Relaxed structures from a DFT study of the reaction Si-Si + HBr → Si-Br + H-Si of one molecule with one Si-Si bond in hydrogenated amorphous silicon carbide (SiC:H) with 42% H (modelled as Si40C44H60)

They can include metastable forms, forms that only their symmetry keeps from distorting, and reference structures, such as a clean host or a free molecule. Many lattices were held, and may come from another functional. Learned potentials proposed many of the starting structures, and made any amorphous part.

A cell of the film with the gas or its products, at a minimum along the reaction's path (1 Br, 44 C, 61 H and 40 Si atoms), relaxed in r2SCAN+rVV10:
146
Lattice="11.3069 0.6532 0.2007 0.643 11.8084 0.0345 0.1989 0.0314 11.1319" pbc="T T T"
Si 8.942 5.233 0.417
H 3.076 10.314 0.42
C 3.993 2.829 0.468
H 11.151 6.136 0.61
C 10.316 12.148 0.62
H 3.604 1.831 0.679
H 1.735 6.049 0.664
C 7.171 2.252 0.842
Si 9.093 2.119 0.869
Si 1.465 8.481 0.904
Si 5.686 5.427 1.021
H 5.383 6.888 1.048
C 10.861 9.241 1.124
Si 6.552 0.562 1.303
C 10.344 6.059 1.35
H 1.55 4.351 1.476
C 7.446 5.105 1.686
H 5.565 10.232 1.713
H 5.217 0.698 1.903
Si 3.962 4.026 1.886
C 8.257 8.209 1.999
H 10.717 5.397 2.138
Si 10.118 7.785 2.136
Si 10.072 10.909 2.074
H 3.003 1.021 2.256
C 2.199 4.494 2.343
Si 7.505 3.329 2.358
C 9.301 2.791 2.598
C 2.157 8.502 2.637
C 8.225 11.394 2.601
H 10.09 3.539 2.692
H 2.098 5.513 2.714
Si 7.595 6.603 2.777
H 2.823 7.653 2.837
H 5.035 9.037 2.843
H 2.748 9.415 2.782
C 5.637 9.944 2.772
H 1.851 3.812 3.126
Si 7.512 9.705 3.09
C 3.432 1.062 3.261
H 9.398 2.064 3.406
H 0.512 6.183 3.373
Si 4.609 2.576 3.514
H 5.35 5.85 3.554
C 6.525 2.477 3.659
H 8.707 6.331 3.738
H 5.438 7.6 3.683
C 6.019 6.688 3.796
C 10.905 10.65 3.833
H 2.584 1.257 3.941
C 11.053 7.576 3.856
Si 0.754 8.527 3.86
Si 4.845 11.261 3.898
Si 7.091 0.729 4.125
H 11.51 11.544 4.077
H 8.042 4.877 4.641
H 3.803 10.53 4.687
H 3.269 5.574 4.855
H 0.91 4.207 5.02
C 8.033 9.634 4.986
C 6.139 11.914 5.045
H 9.28 1.3 5.246
H 1.35 8.672 5.218
C 4.488 3.174 5.273
Si 6.384 3.334 5.315
Si 9.637 10.664 5.293
C 8.453 0.603 5.426
Si 6.6 6.486 5.543
C 7.447 4.829 5.568
H 1.458 2.715 5.743
Si 10.412 7.156 5.671
Si 3.234 4.42 5.806
C 1.454 3.804 5.886
Si 8.299 8.009 5.894
Si 4.868 1.506 6.128
Si 6.716 10.508 6.097
H 9.455 3.316 6.186
H 2.576 0.772 6.323
H 5.608 9.509 6.316
H 11.472 7.887 6.412
H 5.48 6.596 6.516
C 6.521 2.126 6.701
Si 8.801 4.502 6.818
C 3.364 0.947 7.068
H 3.599 5.006 7.118
C 10.158 5.788 7.129
H 10.895 9.484 7.099
C 10.177 10.306 7.079
Si 7.756 0.833 7.174
H 11.068 2.476 7.334
H 12.047 12.342 7.29
Si 0.396 4.129 7.425
H 2.071 7.986 7.394
H 4.137 11.819 7.642
H 2.985 1.698 7.771
C 8.357 8.11 7.76
C 7.392 11.136 7.762
H 5.469 4.287 7.872
H 5.007 9.116 8.016
Si 6.421 3.176 8.125
Si 11.007 11.633 8.086
C 11.081 3.115 8.22
H 7.39 7.835 8.175
Si 8.701 9.825 8.219
H 6.561 6.204 8.348
H 3.544 7.57 8.255
H 11.398 8.39 8.326
C 2.505 7.862 8.4
H 3.066 10.563 8.444
C 8.067 3.987 8.455
Si 9.622 6.977 8.623
H 0.539 2.023 8.678
C 8.976 0.977 8.755
H 2.454 4.281 8.783
C 1.474 4.771 8.872
H 4.624 2.187 9.106
Si 9.443 2.885 9.123
C 11.14 7.852 9.249
Si 2.29 9.575 9.223
C 5.689 2.003 9.316
Si 6.455 11.958 9.291
Si 7.29 5.451 9.383
Si 1.544 6.579 9.358
Br 5.416 8.771 9.352
H 5.058 11.49 9.393
C 11.809 10.749 9.488
H 0.998 4.314 9.759
H 5.009 4.886 9.959
C 9.085 9.742 10.071
C 8.6 6.514 10.219
H 0.867 0.726 10.319
Si 10.819 9.334 10.316
Si 9.155 11.617 10.389
C 5.971 4.733 10.47
H 3.618 3.251 10.745
Si 0.909 11.214 10.707
Si 5.941 2.878 10.9
C 9.806 3.54 10.877
H 10.903 3.644 10.946
C 7.331 11.563 10.863
C 2.152 6.911 11.125
H 3.255 6.96 11.065
Si 8.209 8.295 11.136
C 2.339 9.999 11.101
H 7.138 10.507 11.051
H 6.753 8.498 11.18

A cell of the film after the reaction (1 Br, 44 C, 61 H and 40 Si atoms), relaxed in r2SCAN+rVV10:
146
Lattice="11.3069 0.6532 0.2007 0.643 11.8084 0.0345 0.1989 0.0314 11.1319" pbc="T T T"
Si 9.008 5.308 0.335
C 3.918 2.808 0.377
H 3.624 1.754 0.458
Si 6.091 5.874 0.61
H 3.046 10.366 0.562
C 10.331 12.238 0.573
H 1.47 6.054 0.736
H 11.188 6.145 0.706
Si 9.071 2.198 0.833
C 7.141 2.332 0.79
Si 1.423 8.508 0.924
C 10.838 9.326 1.065
Si 6.544 0.627 1.249
H 1.026 3.618 1.195
Br 4.638 7.467 1.177
C 10.309 6.137 1.35
C 7.462 5.21 1.64
H 3.663 5.186 1.693
H 5.186 0.733 1.809
H 5.465 10.22 1.769
Si 3.385 3.751 1.877
C 8.185 8.309 1.883
Si 10.064 7.889 2.05
Si 10.057 10.999 2.014
C 1.541 3.546 2.159
H 10.562 5.508 2.207
H 3.011 0.966 2.253
Si 7.441 3.414 2.293
H 1.29 2.576 2.595
C 9.235 2.884 2.562
C 8.21 11.485 2.556
H 10.024 3.63 2.665
Si 7.591 6.714 2.749
C 2.102 8.52 2.66
H 1.147 4.327 2.813
H 2.801 9.354 2.794
C 5.633 10.014 2.836
H 2.636 7.596 2.907
H 5.083 9.096 3.028
Si 7.505 9.797 3.043
C 3.409 1.045 3.27
H 0.513 6.345 3.261
H 9.324 2.162 3.374
Si 4.517 2.611 3.503
H 5.394 5.888 3.531
C 6.448 2.564 3.589
H 8.724 6.465 3.683
C 6.049 6.722 3.818
H 5.447 7.623 3.752
C 11.015 7.686 3.78
Si 0.695 8.644 3.835
C 10.886 10.772 3.764
H 2.539 1.244 3.92
Si 4.841 11.297 3.95
H 11.502 11.662 3.995
Si 7.061 0.81 4.078
H 3.172 5.498 4.547
H 8.052 4.913 4.564
H 3.818 10.564 4.762
H 0.867 4.096 4.949
C 8.06 9.704 4.935
C 6.146 11.977 5.049
H 9.278 1.389 5.178
H 1.263 8.798 5.203
Si 9.643 10.769 5.229
C 4.468 3.223 5.262
Si 6.364 3.395 5.27
C 8.443 0.703 5.364
C 7.487 4.856 5.509
Si 6.654 6.519 5.541
Si 10.434 7.212 5.595
Si 3.194 4.492 5.659
H 1.528 2.707 5.773
C 1.457 3.801 5.826
Si 8.328 8.082 5.854
Si 4.867 1.562 6.124
H 9.524 3.351 6.131
Si 6.738 10.557 6.08
H 11.526 7.908 6.325
H 5.662 9.547 6.333
H 2.6 0.751 6.355
H 5.553 6.612 6.534
C 6.522 2.189 6.663
Si 8.847 4.533 6.742
H 3.548 5.268 6.875
C 10.194 5.84 7.035
H 10.945 9.573 6.983
C 10.238 10.406 6.997
H 0.802 11.786 7.023
Si 7.783 0.909 7.125
C 3.377 1.002 7.09
H 11.119 2.536 7.325
Si 0.431 4.19 7.362
H 2.75 7.983 7.573
H 2.97 1.785 7.738
C 8.393 8.2 7.72
C 7.45 11.202 7.718
H 4.177 11.912 7.72
H 5.466 4.332 7.844
Si 11.088 11.713 8.028
Si 6.422 3.217 8.095
Si 8.782 9.918 8.145
C 11.116 3.192 8.198
H 7.42 7.966 8.164
H 11.552 8.52 8.201
H 6.576 6.309 8.35
C 8.09 4.021 8.377
Si 9.715 7.056 8.505
H 2.532 4.397 8.648
H 3.289 10.587 8.587
C 9.031 1.05 8.699
H 0.57 2.119 8.672
C 2.79 7.904 8.671
C 1.536 4.841 8.791
H 3.833 7.659 8.929
H 4.62 2.203 9.041
Si 9.476 2.944 9.076
C 11.236 7.973 9.101
C 5.68 2.032 9.288
Si 7.378 5.491 9.278
Si 2.412 9.651 9.316
Si 6.51 11.973 9.254
Si 1.575 6.634 9.358
C 11.93 10.851 9.44
H 5.173 11.339 9.38
H 1.116 4.329 9.675
H 5.044 5.017 9.868
C 9.191 9.854 9.968
C 8.753 6.545 10.072
Si 10.901 9.426 10.224
Si 9.215 11.699 10.326
H 0.949 0.798 10.38
C 5.974 4.767 10.393
H 6.828 8.767 10.547
H 3.565 3.23 10.637
Si 0.949 11.289 10.712
C 9.817 3.599 10.838
C 7.407 11.624 10.817
Si 5.893 2.942 10.877
H 10.916 3.678 10.916
Si 8.219 8.388 10.928
H 7.223 10.567 11.015
H 3.053 6.781 11.139
H 6.927 7.037 11.102
C 1.967 6.875 11.175
C 2.34 10.052 11.184
